Simulation summary

orthorhombic CsRbPdIBr₅ in Imm2, No. 44 | SevenNet-0 (machine-learned potential) | bulk modulus 9 GPa
PdRh in #123, uniaxial strain ε = -1.2% along [110] | MACE-MPA-0 (machine-learned potential) | volume 15 Å³/atom
ZnTi$_{4}$GeC$_{2}$ in #187, biaxial ε$_{∥}$ = -1%, (10$\bar{1}$0) plane | PBEsol | density of states within about 0.2 eV of the Fermi level 0.509 states/eV per atom
TiZrHf$_{2}$O$_{8}$ in #111 | HSEsol | calculated smallest direct gap 5.038 eV
Ta$_{5}$ZrHf$_{4}$Si$_{6}$ in #143, biaxial ε$_{∥}$ = +1.2%, (0001) plane | PBEsol | volume 17 Å³/atom
Co$_{2}$NiS$_{4}$ in #227 | r²SCAN (remark: doubtful: it includes the strain energy of another functional's geometry) | energy of formation -0.6 eV/atom
Zn$_{2}$NaGe$_{2}$ in #139, uniaxial strain ε = +2% along [001] | PBEsol | mean transverse strain -0.456 %
Cd$_{3}$SnO$_{4}$ in #156 | PET-OMat-S (machine-learned potential) (remark: without LO-TO splitting) | top optical phonon 445 cm-1
Ag4CuAl5 in P-6m2, -2.25% uniaxial strain along [0001], other dimensions held | PET-MAD-S 1.6 (machine-learned potential) | energy relative to the unstrained cell 4.293 meV/atom | uniaxial stress, positive in tension -3.882 GPa
MgZnO2 in P3m1 | PBE+D3 | hole mass (harmonic mean over directions) 0.983 m_e
GaInPSb in #160, fixed InGaAsSb cell | PET-OMat-S (machine-learned potential) (remark: without LO-TO splitting) | top optical phonon 293 cm-1
AlGa$_{2}$InO$_{6}$ in #146, biaxial ε$_{∥}$ = -1%, (0001) plane | MACE-MPA-0 (machine-learned potential) | volume 10 Å³/atom
SiGa in #216 | PBE | density of states within about 0.2 eV of the Fermi level 0.582 states/eV per atom | mean Fermi velocity 7.635 10⁵ m/s | elastic constant C11 55.82 GPa | elastic constant C12 58.04 GPa | elastic constant C44 0.69 GPa
TiO$_{2}$ in #62 | SevenNet-l3i5 (machine-learned potential) | energy relative to the anatase structure 9.89 meV/atom
TaP in #187, fixed MoP cell | PBEsol | density of states within about 0.2 eV of the Fermi level 0.152 states/eV per atom | mean Fermi velocity 4.727 10⁵ m/s
AlAuTe$_{2}$ in #164 | PBEsol | density of states within about 0.2 eV of the Fermi level 0.358 states/eV per atom | mean Fermi velocity 6.931 10⁵ m/s
GeCo in #221, AFM stacking of FM (001) layers | PBE | density of states within about 0.4 eV of the Fermi level 0.783 states/eV per atom | largest spin moment on one atom 0.632 μB | energy relative to the ferromagnetic start 42.00 meV per Co atom
ZrTe$_{2}$ in #164 | PBE+D3(BJ) | resistivity times mean free path, ρλ (in the basal plane) 22.04 10⁻¹⁶ Ω m² | resistivity times mean free path, ρλ (along c) 63.16 10⁻¹⁶ Ω m²
NbMoRuCo in Pmmm, +2.4% biaxial strain in the (001) plane, other dimensions held | PBEsol | density of states within about 0.2 eV of the Fermi level 1.202 states/eV per atom | mean Fermi velocity 4.035 10⁵ m/s | mean in-plane stress, positive in tension 12.14 GPa
MgTiO3 in R-3, on the lattice of MnTiO3 | HSE06 | calculated band gap 5.1 eV; vs lab value: unstrained MgTiO3 (geikielite, R-3): band gap = 3.7 eV
marcasite-type FeSe2 in Pnnm | PET-MAD-S 1.6 (machine-learned potential) | lowest optical phonon at the zone centre (negative if imaginary) 146.9 cm⁻¹
PbZnPdRu in #99, biaxial ε$_{∥}$ = +1.6%, (001) plane | PBEsol | density of states within about 0.2 eV of the Fermi level 0.448 states/eV per atom | mean Fermi velocity 4.644 10⁵ m/s | energy relative to the unstrained cell 5.459 meV/atom | mean in-plane stress, positive in tension 3.322 GPa
Ta10Ge5Si in Fmm2, +2.4% biaxial strain in the (001) plane | MACE-MPA-0 (machine-learned potential) | volume 17 Å³/atom
ThB$_{2}$C in #166 | MACE-MPA-0 (machine-learned potential) | shear modulus (Hill average) 90.32 GPa | Young's modulus (Hill average) 234.6 GPa | elastic constant C11 373.5 GPa | elastic constant C12 118.8 GPa | elastic constant C13 121.9 GPa | elastic constant C33 286.1 GPa
Sb in Pm-3m | vdW-DF-cx | bulk modulus 62 GPa; vs lab value: Sb (trigonal, R-3m): bulk modulus = 42 GPa
ZrGeSi2O8 in P2/m, -2% biaxial strain in the (100) plane | PBE | lattice constant a 4.562 Å | lattice constant b 2.832 Å | lattice constant c 8.821 Å | density 5.072 g/cm³ | mean distance to the nearest neighbour 1.837 Å | shortest distance from Si to its first shell of neighbours 1.795 Å
HfZrN2 in P-6m2, -0.5% uniaxial strain along [1-100] | AM05 (remark: doubtful) | mean Fermi velocity 4.676 10⁵ m/s
NiSi in #59 | PBEsol | density of states within about 0.2 eV of the Fermi level 0.274 states/eV per atom | mean Fermi velocity 5.909 10⁵ m/s
NiCdCl$_{4}$ in #12, uniaxial strain ε = +2.4% along [010] | r²SCAN+rVV10 | largest spin moment on one atom 1.625 μB
MoTaTi$_{2}$Se$_{8}$ in #25 | rev-vdW-DF2 | lattice constant a 3.426 Å | lattice constant b 12.71 Å | lattice constant c 5.941 Å | density 6.447 g/cm³ | mean distance to the nearest neighbour 2.566 Å | shortest distance from Se to its first shell of neighbours 2.561 Å
BaSrZr2O6 in R3m | r²SCAN0 | calculated band gap 6.0 eV
MoSSe, two-dimensional crystal | HSE06@PBE | calculated smallest direct gap 2.114 eV